{"compound": "NbWS₂Se₂", "system": "free-standing 2D crystal, +1.6% equibiaxial in-plane strain", "method": "LDA+SOC", "remark": "doubtful", "E_vac − E_F [eV]": 5.72}
{"compound": "CuGeO₂", "system": "free-standing 2D crystal, using the CuSnO₂ cell parameters", "method": "DFT (LDA)", "remark": "doubtful", "E_vac − E_F [eV]": 5.48}
{"compound": "MgCuClBr₃", "system": "free-standing 2D crystal", "method": "BLYP", "remark": "doubtful", "E_vac − E_F [eV]": 6.17}
{"compound": "IrRuCl₆", "system": "free-standing 2D crystal, uniaxial strain of +2% parallel to the shortest primitive vector", "method": "DFT-PBE", "E_vac − E_F [eV]": 5.90}
{"compound": "ordered Zr₀.₅Ti₀.₅Se₂", "system": "free-standing 2D crystal", "method": "DFT (LDA)", "remark": "doubtful", "E_vac − E_F [eV]": 5.58}
{"compound": "NbSe₂", "system": "free-standing 2D crystal", "method": "DFT-r2SCAN", "E_vac − E_F [eV]": 5.03}
{"compound": "HfSnSe₄", "system": "free-standing 2D crystal, -0.5% equibiaxial in-plane strain", "method": "DFT-PBE", "E_vac − E_F [eV]": 5.73}
{"compound": "NbWS4", "system": "sheet, +1.6% biaxial strain in its plane", "method": "DFT-PBEsol", "E_vac − E_F [eV]": 6.10}
{"compound": "AgGaSSe", "system": "sheet, on the lattice of InGaSSe", "method": "DFT-r2SCAN", "remark": "doubtful", "E_vac − E_F [eV]": 5.00}
{"compound": "PdTiMoSe₆", "system": "free-standing 2D crystal, +2.4% equibiaxial in-plane strain", "method": "vdW-DF-cx", "remark": "doubtful", "E_vac − E_F [eV]": 5.54}
{"compound": "AgGaSeTe", "system": "sheet", "method": "DFT-HSE06", "remark": "doubtful: this k-mesh is coarse for a metal", "E_vac − E_F [eV]": 5.81}
{"compound": "TiZrTaSe₆", "system": "free-standing 2D crystal", "method": "DFT-PBE", "E_vac − E_F [eV]": 5.07}
{"compound": "ReSSe", "system": "sheet", "method": "DFT (LDA)", "remark": "doubtful", "E_vac − E_F [eV]": 4.58}
{"compound": "FeTe", "system": "free-standing 2D crystal, using the FeSe cell parameters", "method": "DFT-HSE06", "remark": "doubtful: this k-mesh is coarse for a metal", "E_vac − E_F [eV]": 4.89}
{"compound": "RuO₂", "system": "free-standing 2D crystal", "method": "r²SCAN+rVV10", "E_vac − E_F [eV]": 6.57}
{"compound": "FePS₃", "system": "free-standing 2D crystal", "method": "DFT-PBEsol", "E_vac − E_F [eV]": 5.23}